PBE+D3 predicts that 6H-ZnS (space group P6_3mc) (started as P63mc (form 2)) has an energy relative to the P63mc (form 1) structure of -0.33 meV/atom.
r²SCAN+D3(BJ) gives 2H-SiC (started as wurtzite) an energy relative to the P63mc (form 1) structure of 3.90 meV/atom.